Computed values

compound	space group	system	functional	remark	result
InNbO₂Te₂	P2₁, monoclinic	+2% strain along [001], no Poisson relaxation	PET-OMat-S (machine-learned potential)	-	energy relative to the unstrained structure 1.200 meV/atom; uniaxial stress (tension positive) 0.828 GPa
ordered Sc₀.₅In₀.₅N	R-3m, rhombohedral	(0001)-plane biaxial strain: +2%, cell clamped out of plane	r²SCAN	-	energy relative to the unstrained structure 14.51 meV/atom; mean in-plane stress σ∥ (positive = tensile) 9.256 GPa
ScInAl₄N₆	Cm, monoclinic	-3% (001) biaxial strain	CHGNet 0.3.0+D3(BJ) (machine-learned potential)	-	energy relative to the unstrained structure 18.93 meV/atom; mean in-plane stress σ∥ (positive = tensile) -8.584 GPa
TaVSe₅	Pm, monoclinic	+1% (001) biaxial strain	PBE+D3(BJ)	-	energy relative to the unstrained structure 0.517 meV/atom; mean in-plane stress σ∥ (positive = tensile) 0.318 GPa
ordered Ti₀.₅Zr₀.₅S₂	P-3m1, trigonal	(0001)-plane biaxial strain: +2.4%, cell clamped out of plane	PBE+D3(BJ)	-	energy relative to the unstrained structure 10.17 meV/atom; mean in-plane stress σ∥ (positive = tensile) 3.706 GPa
MoTe₂	-	freestanding sheet, in-plane strain: +0.5%, biaxial	GGA-PBEsol	-	energy relative to the unstrained structure 0.460 meV/atom; mean normal membrane stress (tension positive) 0.544 N/m
Zn4WO7	F-43m	+2% biaxial strain in the (111) plane	LDA	doubtful	energy relative to the unstrained structure 7.442 meV/atom
Co₂PdNiGe₄	Pm, monoclinic	-0.75% (001) biaxial strain	PET-MAD-S 1.6 (machine-learned potential)	-	energy relative to the unstrained structure 1.117 meV/atom; mean in-plane stress σ∥ (positive = tensile) -1.751 GPa
Ti₂ZrCN₂	P3m1, trigonal	+2% uniaxial deformation along [1-100]	PET-OMat-S (machine-learned potential)	-	energy relative to the unstrained structure 4.920 meV/atom; uniaxial stress (tension positive) 7.244 GPa
WS₂	-	freestanding sheet, in-plane strain: +1.5%, biaxial	Stillinger-Weber (force field)	-	energy relative to the unstrained structure 5.885 meV/atom; mean normal membrane stress (tension positive) 2.170 N/m
LaScAl₂O₆	Imm2, orthorhombic	+1.5% strain along [001], no Poisson relaxation	r²SCAN	-	energy relative to the unstrained structure 2.742 meV/atom; uniaxial stress (tension positive) 6.060 GPa
anti-NiAs-type NbN	-	+1.6% (0001) biaxial strain	PET-MAD-S 1.6 (machine-learned potential)	-	energy relative to the unstrained structure 10.61 meV/atom; mean in-plane stress σ∥ (positive = tensile) 9.699 GPa